- the reaction SiHN(C(CH3)(NCH3))(CH3)* → Me-amd* + SiH* on Ir(111), Me-amd: N,N'-dimethylacetamidinate: rev-vdW-DF2 (remark: not checked against measurements) ΔE_rxn (species adsorbed separately) -0.28 eV